DFT results

## Rb₂KAt₃ in P3̄m1, (112̄0) surface, 10.4 Å thick
BEEF-vdW results
remark: doubtful: it includes the strain energy of another functional's geometry
surface energy: 0.20 J m⁻²

## CaInF₆ in Fm3̄m, (0 0 1) surface, 17.2 Å thick
PET-MAD-S 1.6 (machine-learned potential) results
surface energy: 0.35 J m⁻²